Calculated properties

Ru5Rh2 in C2/m, Au substituting for Rh, 1 in 10 by r2SCAN meta-GGA → density of states within about 0.4 eV of the Fermi level 1.025 states/eV per atom
Al5 As6 Ga1 in C2/m, No. 12 by DFT-LDA (remark: doubtful: it includes the strain energy of another functional's geometry) → formation energy -0.25 eV/atom
Co2 Sn1 Zn1 in P4/mmm, No. 123 by PW91 → net magnetic moment 0.11 μB/atom
B2CTe in R3m by DFT-LDA → density of states within about 0.2 eV of the Fermi level 0.202 states/eV per atom, mean Fermi velocity 8.323 10⁵ m/s